DFT results

When the yttrium iridium boride YIr3B2 (P6/mmm, no. 191) is calculated with r²SCAN, the Wulff shape elongation is 1, the flatness of the crystal's equilibrium form is 1.186, the area fraction of the dominant facet family in the Wulff shape is 28 %, the ⟨γ⟩_Wulff is 2.04 J/m^2, the formation energy of a 5 nm nanoparticle is -0.542 eV/atom and the ECS sphericity is 0.96.

We ran r2SCANh on the scandium gallium nitride Sc3GaN2 (P6_3/mmc, no. 194) and found that its formation energy per atom is -1.66 eV/atom.

We ran r²SCAN on the cobalt rhodium indium arsenide Co23Rh24InAs24 (Pm, no. 6) and found that its volume per atom is 13.1 Å³/atom.

When ullmannite-type PdSbSe(100) is calculated with r²SCAN, the work function is 4.89 eV.

When the calcium tin fluoride CaSn2F6 (P-1, no. 2) is calculated with r2SCAN+rVV10, the theoretical density is 4.52 g cm⁻³, the signed distance to the hull of all other phases (positive above) is -4 meV/atom and the atomisation energy per atom is 4.67 eV/atom.

When a (113)-oriented surface of cobalt beryllium germanide Co4Be3Ge (P4/mmm, no. 123) (non-spin-polarized) is calculated with r2SCAN+rVV10, the work function is 4.83 eV.

We ran r²SCAN on intermetallic ScNiSn (P-62m, no. 189) and found that its net magnetic moment μ is 0.00 Bohr magnetons per atom.

When ScAlCO (R-3m, no. 166) is calculated with r2SCAN+rVV10, the elastic shear modulus is 131 GPa and the Young modulus is 318 GPa.

We ran r2SCAN+rVV10 on intermetallic Zr2NiAl3(01-15) (R-3m, no. 166) and found that its work function is 4.00 eV.

When InI2Br(10-2) (P1, no. 1) is calculated with r2SCAN+rVV10, the surface energy γ is 0.19 J/m^2.

We ran r2SCAN, against HSE06's band edges on an Al interstitial defect (Al_i) in Ag3Cu3P2S8 (P1, no. 1) and found that its donor level below the CBM is 1.38 eV, its energy of the defect's acceptor level (E_VBM = 0) is 0.96 eV and its trap depth of the deepest defect level, relative to the nearest band edge is 0.96 eV.

When Zr2CTe (P63/mmc) is calculated with r2SCAN+rVV10, the bulk modulus K is 146 GPa.

When SrZn2As2 (Pnma) is calculated with r²SCAN, the bulk modulus K is 60 GPa.

We ran r²SCAN on the (221) surface of SrNiO3 (Pm-3m) and found that its work function is 5.22 eV.

We ran the study of adsorption in BEEF-vdW (on RPBE's structures) on a (041)-oriented surface of manganese nickel germanide Mn2Ni5Ge (Pbam, no. 55) and found that its standard deviation of the oxygen adsorption energy over the BEEF-vdW ensemble is 0.25 eV.

We ran r2SCAN+U on the magnesium iron chromium oxide MgFeCrO4 (Imma, no. 74) (remark: with most of the surface rearranged) and found that its Wulff shape elongation is 1.031, its flatness of the crystal's equilibrium form is 1.01, its ⟨γ⟩_Wulff is 1.48 J/m^2 and its formation energy of a 5 nm nanoparticle is -2.210 eV/atom.

We ran the study of a defect (r2SCAN+rVV10, against HSE06's band edges) on a H interstitial defect (H_i) in orthorhombic silicon disulfide (Ibam, no. 72) and found that its formation energy of the defect with the Fermi level at mid-gap, under growth conditions that favour it is 2.02 eV.

When MgZnTeSe(10-14) (R3m, no. 160) is calculated with r²SCAN, the surface energy γ is 0.58 J/m^2.

When BaYCuTe3 (Cmcm) is calculated with HSE06, the calculated smallest direct band-gap energy Eg,dir is 1.50 eV and the calculated Eg^SOC is 0.90 eV.

When BaIn4 (I4/mmm) is calculated with r2SCAN+rVV10, the calculated bandgap energy is 0.00 eV.

We ran r²SCAN on intermetallic NbW4(40-1) (C2/m, no. 12) and found that its r2SCAN energy change on adsorption of CO2 without dissociation is -2.15 eV.

We ran r²SCAN on BeAl2SiN4(110) (I-42m, no. 121) and found that its surface energy γ is 2.55 J/m^2.

When the rubidium iron vanadium fluoride Rb16Fe15VF48 (Fmmm, no. 69) is calculated with r2SCAN+U, the maximum local magnetic moment is 3.46 Bohr magnetons, the Js is 0.07 T and the energy advantage of parallel spin alignment over the best alternative arrangement is -29 meV per magnetic atom.

When a (10-13)-oriented surface of gadolinium hafnium nitride Gd2HfN3 (P-3m1, no. 164) is calculated with r²SCAN, the surface energy γ is 1.50 J/m^2.

We ran r²SCAN on Ag2GeO3 (P212121) and found that its elastic shear modulus is 17 GPa and its Young modulus is 49 GPa.

When In6S7 (P21/m) is calculated with DD-r2SCANH with spin-orbit coupling, the excess of the smallest direct bandgap over the fundamental bandgap at the DD-r2SCANH level is 0.00 eV.

We ran r2SCAN+U on the titanium vanadium oxide Ti2VO4 (P-1, no. 2) and found that its volume per atom is 11.6 Å³/atom.

When Sr2(O2)F2 (C2/m, no. 12) is calculated with derived from r2SCAN+rVV10, and from the RPA on the lowest face (on RPBE's orbitals, with r2SCAN+rVV10's relaxation), the RPA-based ideal brittle fracture toughness KG is 0.271 MPa √m.

We ran HSE06 on Li2MgGeTe4 (I-4, no. 82) and found that its calculated bandgap energy is 1.88 eV.

When the cesium rubidium yttrium fluoride Cs2RbYF6 (Fm-3m, no. 225) is calculated with r2SCAN+U ΔSCF, scaled to measurement, the est. first 4f-to-5d transition energy of Ce(III) in absorption is 4.01 eV.

We ran r²SCAN on intermetallic Ba2NiSn6 (P-3m1, no. 164) and found that its volume per atom is 29.2 Å³/atom.

We ran vdW-DF3-opt2 on the (010) surface of TaTe5 (Cmcm) and found that its work function is 4.42 eV.